compound  space group  functional  remark  computed VBM–CBM gap [eV]
monoclinic BiO3Sr  -  GW (G0W0@r²SCAN)  -  1.3
GaI6In2Pu  #146  HSE06 hybrid DFT  -  1.9
CdCl6Cs2Cu  #139  HSE06 hybrid DFT  -  2.4
Br5CaGeRb  #15  HSE06 hybrid DFT  -  4.0
Cl3CrCs  #15  HSE06 hybrid DFT  -  3.3
Rb2Se4UY  #10  HSE06 hybrid DFT  -  0.9
BaNdNpO6  #163  r2SCAN meta-GGA  4f levels left out  1.5
CsPt2S3  #166  HSE06 hybrid DFT  -  2.2
C4H10Hg2O6P2  P21/c  HSE06 hybrid DFT  -  4.5
La4OS4Cl2  Cmc21  r2SCAN meta-GGA  -  3.2
F4NiSr  #140  r²SCAN+U  -  3.6
Fe5Hf3P4  #6  HSE06 hybrid DFT  -  0.0
Cs2IBr  R-3m  HSE06 hybrid DFT  -  5.0
CdCl2·H2O  #63  HSE06 hybrid DFT  -  4.5
CrSn2  #70  r2SCAN meta-GGA  -  0.0
K3PrSe6Tb2  #12  HSE06 hybrid DFT  4f levels left out  2.7
TaOsSb  F-43m  r2SCAN meta-GGA  -  0.8
Ba6Er2Ga4O15  #13  HSE06 hybrid DFT  4f levels left out  5.2
Rb3LaSm2Te6  C2/m  HSE06 hybrid DFT  4f levels left out  2.0
LaCuSe2  P21/c  HSE06 hybrid DFT  -  1.7
Y6PtS5  C2/m  HSE06 hybrid DFT  -  0.0
CsNiS  C2/m  HSE06 hybrid DFT  -  0.0
HgO8ThV2  #119  r2SCAN meta-GGA  -  3.0
K2YPaSe4  P2/m  HSE06 hybrid DFT  -  0.0